hydroxylated (101) face of α-cristobalite SiO₂ with 4.9 OH nm⁻² present as single silanols, loss peak (mostly the O-H stretch of weakly hydrogen-bonded OH bonded to Hf) in the infrared difference spectrum (after less before, reacting groups only, field normal to the surface, 20 cm-1 line width) of the step O-Hf(C5H5)(OH)2* + H2O → O-Hf(OH)3* + CpH (earlier: HfCp(NMe2)3 binds at O-H and loses NMe2 as HNMe2, then H2O replaces the grafted group's NMe2 with OH, releasing HNMe2 (twice)), 1.6 nm² cell by r2SCAN+rVV10 (remark: such values missed their lab check in r2SCAN+rVV10; the product may have lower forms) => harmonic wavenumber 3707 cm-1
Si, chlorine in an interstitial position paired with a selenium substitutional (Clᵢ–Se_Si), charge 0, Cs symmetry, local vibrational mode: the only one, mainly a stretch of Si-Cl by RPBE at r2SCAN's lattice => harmonic wavenumber (64-site cell, one k-point) 533 cm-1